Rh(acac)(CO)2(a) → Rh(CO)2(a) + acac(a) on Zn-covered Rh(111), 15.9 Zn per nm², 1.57 nm² cell, acac: acetylacetonate
functional: optB88-vdW//rev-vdW-DF2
remark: the same calculation in rev-vdW-DF2 missed its lab check on clean surfaces' barriers; the saddle is mainly another motion than the bond's breaking
activation energy from the adsorbed reactant: 0.24 eV
transition-state energy relative to the gas-phase reactant: -0.84 eV

reaction Zn(C2H5)2* → Zn(C2H5)* + C2H5* on Ir(111) precovered with 1.9 hfac per nm², 1.61 nm² cell, hfac: hexafluoroacetylacetonate
functional: optB88-vdW//rev-vdW-DF2
remark: the same calculation in rev-vdW-DF2 missed its lab check on clean surfaces' barriers; further bonds break past the saddle; the top lies below the separated reactants or products
activation energy from the adsorbed reactant: -0.01 eV
transition-state energy relative to the gas-phase reactant: -1.90 eV

beta-Si3N4 (0001) (clean surface), surface Si atom (bonded to 3 N, and to C of the adsorbate; 0.2 Å below the adsorbate-free surface's top heavy atom; one of 2 alike) beside reacted MgCp2 (split into C5H5Mg (on N and Si) and C5H5 (on Si)), surface coverage 0.67 nm⁻²
functional: HSE06 ΔSCF on r2SCAN+rVV10 geometries
remark: its lab check passed, but had no case like this; the surface is metastable, as it has a lower form; other products may be lower
binding energy E_b of the silicon 2p3/2 level with respect to the vacuum level of the surface without adsorbates (calibrated to one measured line): 106.73 eV
XPS chemical shift of Si 2p3/2 from the substrate component: -0.09 eV

thermal ALD of CuAl2 on Al-terminated θ-CuAl2(001) from Cu(hfac)(cod), then AlI3, then H2, doses: 10 Pa for 2 s then 100 Pa for 10 s then 100 Pa for 10 s, with 5 s purges, cod: 1,5-cyclooctadiene, hfac: hexafluoroacetylacetonate
functional: a mean-field microkinetic model on optB88-vdW//rev-vdW-DF2 (worse than guessing on published processes)
remark: this model missed its lab check; the precursor already loosens a ligand as it lands; the model has no sink for the precursor's carbon, so any that stays limits growth; saturation is unsure, as dense layers rebuild the surface; no growth of CuAl2, with solid Al2O3 favoured; that may be false, as this functional puts deposition too far uphill; not yet steady
net Al loading per cycle at T = 300 °C: -0.056 atoms/nm²
net Cu loading per cycle at T = 300 °C: -0.0080 atoms/nm²

Si(100)-(2×1)-H phase with all dimers doubly occupied as H–Si–Si–H, those unreacted Si-H bonds that were held in place (6 per cell) around the step Si-H* + MoO2Cl2 → Si-MoO2Cl* + HCl, in-plane cell area of 1.2 nm²
functional: finite-field PBEsol
remark: not checked against measurements; another conformer than in r2SCAN+rVV10; each bond is taken as a local mode
total infrared stretching intensity before the reaction step, polarised perpendicular to the surface: 82 km/mol

amorphous InGaZnO_x (In/Ga/Zn molar ratio 1/4/1), Zn atom (bonded to 5 O; 3.76 Å from the defect) at an O vacancy holding one H (charge +1; as H on metal; the missing O was bonded to 1 In and 2 Ga; nearest metals Ga at 1.8 Å, Ga at 1.9 Å, In at 2.4 Å, Ga at 3.2 Å and Ga at 3.5 Å)
functional: HSE06 on r2SCAN geometries
remark: such values missed their lab check; a learned potential made the glass
⁶⁷Zn NMR quadrupolar coupling parameter C_Q: 16.3 MHz

ordered AlSb0.75As0.25 (P-43m, cubic), substitutional Y on the Al site, ordered phase of the alloy, optimal growth conditions for incorporation, chemical potentials of -2.46 eV (Y) and 0 eV (Al) relative to their elemental references
functional: r2SCAN+rVV10 with HSE06 band edges
remark: the defect may not keep this charge in a larger cell; not checked against measurements
defect formation energy ΔH_D,q (q = +2, E_F = E_V): 3.03 eV
defect formation energy ΔH_D,q (q = -1, E_F = E_V): 4.01 eV

In-Ga-O in the amorphous phase (In:Ga at. ratio 2:1), O atom (bonded to 2 In and 2 Ga; to 1 In and 2 Ga without the defect; 2.55 Å from the defect) at an O vacancy holding two H (charge 0; as two H on metals; the missing O was bonded to 2 In and 2 Ga; nearest metals Ga at 2.0 Å, Ga at 2.0 Å, In at 2.6 Å, In at 2.6 Å and Ga at 3.5 Å)
functional: LAK on r2SCAN geometries
remark: such values missed their lab check; a learned potential made the glass
¹⁷O quadrupole coupling constant (C_Q): 2.01 MHz

wurtzite-type GaN with zinc substituted on 16.7% and zirconium on 16.7% of the cation sites, (0001) film with ε_xx = ε_yy = +2% in the film plane, one Ga32Zn8Zr8N48 SQS supercell, all dipoles reversed together via the layered hexagonal structure
functional: r2SCAN+rVV10
remark: this method missed its lab check; real films switch at far lower fields
intrinsic switching field from the maximum slope of the energy path, forward: 24.2 MV/cm
intrinsic E_c from the steepest slope of the path (backward): 24.0 MV/cm

isolated Al2O3(001) slab of 6 cation layers built from the θ phase (C2/m), 1 O added as peroxide to each face per 34 Å² cell, 2×1, Miller indices referred to a 11.8 × 2.9 × 5.6 Å cell
functional: r2SCAN+rVV10
remark: not checked against measurements
surface peroxide formation energy E_f per extra O atom (bare slab reference, O2 reservoir, negative if favorable): -0.678 eV
ionisation energy change ΔIE from the bare film (bulk band-edge reference, two-face average): -2.53 eV

reaction CH3CCH* → CH3CC* + H* on Al-terminated D023-ZrAl3(110)
functional: RPBE//rev-vdW-DF2
remark: not checked against measurements
ΔE_rxn (species adsorbed separately): 0.81 eV

amorphous InGaZnO_x (In/Ga/Zn molar ratio 2/3/1), Ga atom (bonded to 4 O; 3.09 Å from the defect) at an O vacancy with one H 2.6 Å away (charge -1; as H on metal; the missing O was bonded to 3 In; the metals nearest to the vacant site are In at 1.5 Å, In at 2.0 Å, In at 2.3 Å, Ga at 3.1 Å and Zn at 3.2 Å)
functional: DFT-r2SCAN
remark: not checked against measurements; a learned potential made the glass; metals trap two of the electrons, and in HSE06 such forms are almost never as stable as charge +1; without the cell's charged background, about 0.2 eV higher per unit of positive charge; with the core hole its sign may differ
Ga 1s binding energy shift without final-state effects, relative to the Ga average in the defect-free film: -0.61 eV
Ga 1s binding energy shift in the initial-state approximation, relative to the same atom without the defect: 0.05 eV

hexagonal lanthana, Al–Y defect pair (Al_{La}–Y_{La}), charge state -1, total spin 1/2, point group approx. Cs
functional: DD-PBE0 on HSE06 geometries
spin population summed over all Al atoms: 0.00 electrons
spin population summed over all La atoms: 0.43 electrons
spin population summed over all O atoms: 0.46 electrons
spin population summed over all Y atoms: 0.11 electrons

fluorinated m-ZrO2(-111) with 18.0 F/nm², reaction ZrBr3* + F* + HBr(g) → ZrBr4* + HF(g) at a top Zr atom (originally bonded to 6 F; already out on the surface, 6.4 Å from its lattice site), rebuilt surface geometry, in-plane cell area 1.33 nm²
functional: RPBE//r2SCAN+rVV10
remark: not checked against measurements; a state may be metastable; the surface has many rebuilt forms, and lower ones may exist; the surface is metastable, as it has a lower form
reaction energy of the ligand's uptake: 0.66 eV

bare W(110) surface, surface W atom (bonded to H and 10 W, and to Si of the adsorbate; level with the adsorbate-free surface's top heavy atom; one of 2 alike) beside the adsorbed product of the step SiH2* → SiH* + H* (earlier: SiH4 dissociates at its bond to H, then the fragment gives H to the face), surface coverage 0.88 nm⁻²
functional: r2SCAN ΔSCF on r2SCAN+rVV10 geometries
remark: its lab check passed, but had no case like this; the product may have lower forms
BE(W 4f7/2) relative to the Fermi edge with single-line experimental calibration: 31.13 eV
XPS chemical shift of W 4f7/2 from the substrate component: -0.26 eV
initial-state contribution to the W 4f7/2 core-level shift relative to the substrate peak: -0.13 eV
final-state term of ΔE_B(W 4f7/2) relative to the substrate peak: -0.13 eV

interstitial Co in amorphous AlN, charge state q = -1, electron chemical potential at midgap, average over the cells' most stable sites
functional: r2SCAN+rVV10 on r2SCAN geometries
remark: not checked against measurements; a learned potential made the glass
solution energy relative to bulk Co: 2.51 eV
E_sol (ref. free Co atom): -2.39 eV

gaseous MgCp(NHtBu), name: (tert-butylamido)(cyclopentadienyl)magnesium
functional: ωB97M-V//ωB97X-D3(BJ)
N 2p character of the orbital vacated on vertical ionization: 83 %
C 2p character of the orbital vacated on vertical ionization: 10 %
rms radius of the orbital vacated by ionization without geometry relaxation: 1.5 angstrom

In2O3 in the Ia-3 structure with 2.08% substitution of O by I (9.5×10²⁰ cm⁻³), neutral dopants in a periodic supercell, undoped r2SCAN lattice parameters, without SOC
functional: DFT-r2SCAN
remark: not checked against measurements
ΔE_V on doping (host-core aligned): -0.043 eV
Bloch character retained by the valence band edge: 91 %
I contribution to the valence band maximum: 1.8 %
doping-induced conduction band edge shift (aligned at the host cores): 0.020 eV
remaining spectral weight at the bottom of the conduction band: 95 %
I character at the bottom of the conduction band: 1.3 %

clean Pd(111) surface after uptake of 15.3 F atoms/nm², surface area of 0.79 nm² per cell
functional: r2SCAN+rVV10
remark: a rebuilt layer, which a real surface needn't reach; its electronic state is in doubt; r2SCAN+rVV10's magnetism here may be an artefact; this method missed its lab check on level shifts
φ: 6.71 eV
Δφ vs. the unmodified surface: 1.45 eV

aluminum nitride (F-43m, cubic), tensile loading in the [110] direction, uniaxial stress state
functional: DFT-r2SCAN
d_min(Al–N) at peak stress (neighbor pairs of the unstrained lattice): 1.89 angstrom
max. Al-N interatomic distance at max. stress (zero-strain neighbor list): 2.00 angstrom

bare Ta(110) surface, C atom (bonded to O and Mo; one of 2 alike) of intact adsorbed Mo(CO)6, surface coverage 0.81 nm⁻²
functional: PBEsol ΔSCF on r2SCAN+rVV10 geometries
remark: not checked against measurements
C 1s core-level shift (work function of the adsorbate-free surface added) with respect to C bound to O and Mo in gaseous molybdenum hexacarbonyl: -2.70 eV

fluorinated anatase TiO2(001), with 4.7 terminal F per nm², recoil ejection of TiF from the surface, recoil group: whole TiF, direction: outward normal, Ti-O bonds to surface: 4, depth of group's Ti below highest atom: 1.45 Å, cell: 1.28 nm², temperature: 0 K
functional: HSE06 on r2SCAN geometries
remark: not checked against measurements
frozen-geometry removal energy E_rem of neutral TiF: 16.29 eV

a shorted capacitor of polar (Pca21) Hf0.5Zr0.5O2 (001) on Ti-ended TiN(111) and under Nb-ended NbN(111), 8 cation planes thick, ordered alloy, rock-salt TiN and rock-salt NbN strained to fit the film, abrupt single-domain model, polarization counted from cubic fluorite
functional: PBEsol with a finer k-mesh on r2SCAN+rVV10 geometries
remark: not checked against measurements; an electrode reconstructed
energy difference between the two polarisation directions (upward minus downward): -0.36 J m⁻²

Sn at the (21-31) twin boundary in hcp Ru, one solute atom per 0.93 nm²
functional: DFT-r2SCAN
remark: this method missed its lab check
segregation energy at the most stable site, relative to a substitutional site in bulk Ru (negative = favorable segregation): -1.15 eV

rutile SnO2 (P42/mnm), Zn on Sn's site, charge +1, spin 3/2, about Cs symmetry, nucleus: Sn with 6 O at 2.03 to 2.07 Å, 4.71 Å from the atom with the most spin, mean of 2 alike
functional: r2SCAN on HSE06 geometries
remark: a lower, rearranged state exists; the isotropic part lacks core polarization
Fermi contact term of the ¹¹⁹Sn hyperfine interaction: 13.7 MHz
anisotropic ¹¹⁹Sn hyperfine coupling constant b (A∥ = a + 2b): 0.08 MHz

HfO2 (polar orthorhombic Pca2₁) doped with Nd on 6.25% of the cation sublattice and charge-balanced by vacancies on 1.56% of O sites, (111) film, in-plane biaxial strain -2%, a single quasi-random Hf30Nd2O63 configuration, best (lowest) unconstrained path found for reversing P in 32 f.u.
functional: r2SCAN+rVV10
remark: not checked against measurements
ferroelectric switching barrier: 32.8 meV per formula unit

gaseous ZnS, name: zinc monosulfide
functional: G0W0@ωB97X-D3(BJ)//ωB97X-D3(BJ)
binding energy of the occupied level numbered 1 from the HOMO, degenerate sets counted once: 8.6 eV

gallium nitride, Sc–N defect pair (Sc_{Ga}–N_{i}), charge -1, C1 symmetry, local vibrational mode: the 5th highest of 5, in a phonon gap
functional: DFT-r2SCAN
remark: its lab check passed, but had no case like this; the structure may be metastable in r2SCAN
harmonic frequency ω: 375 cm⁻¹
harmonic vibrational frequency with the defect's ¹⁴N replaced by ¹⁵N: 371 cm⁻¹
vibrational frequency in the harmonic approximation with an N at 1.45 Å from the defect's N labeled as ¹⁵N rather than ¹⁴N: 370 cm⁻¹

cubic yttria (Ia-3, cubic), Ge–Si defect pair (Ge_{Y}–Si_{Y}), charge -2, C1 symmetry, local vibrational mode: the 2nd highest of 3, mainly a stretch of O-Si
functional: DFT-r2SCAN
squared amplitude of the normalised mass-weighted eigenvector on one O atom at a distance of 1.69 Å from the defect Si: 0.51
fraction of the mode's kinetic energy localized on the defect's Si atom: 0.37
squared amplitude of the normalised mass-weighted eigenvector on one O atom at a distance of 1.70 Å from the defect Si: 0.05
angle between ⟨110⟩ and the displacement of the defect Si atom: 17 degrees

Cl loss from SiH3Cl* to give SiH3* and Cl* on the Si-terminated (10-12) facet of TaSi2 already carrying 7.9 Br adatoms per nm², in-plane cell area 1.53 nm²
functional: harmonic transition-state theory on rev-vdW-DF2
remark: this method missed its lab check on clean surfaces' barriers; the surface itself rearranges; the layer rearranges into a lower form than its reference; an adsorbed state may be short-lived; the layer has a lower arrangement that the search missed; the layer rearranges into a higher form than its reference, and a lower one may exist; may include a further rebuilding of the surface
log10 of the site-normalized backward rate constant in s⁻¹ at unit coverages, 300 °C: 7.1

dicobalt hexacarbonyl tert-butylacetylene adsorbed on bare Si0.5Ge0.5(100), with buckled dimers (p(2×2)), coverage 0.41 × 10¹⁴ cm⁻², molecular state
functional: HSE06-D3//r2SCAN+rVV10
remark: the same calculation in r2SCAN+rVV10 missed its lab check; partly dissociated, with a bond stretched by over 18%; one random arrangement of the alloy
binding energy to the surface (negative if bound): -3.05 eV

BCl3 adsorbed on α-cristobalite SiO2(101) with 4.9 Si-H per nm², coverage 0.61 × 10¹⁴ cm⁻², molecular state
functional: RPBE-D3//r2SCAN+rVV10
remark: not checked against measurements
binding energy to the surface (negative if bound): -0.30 eV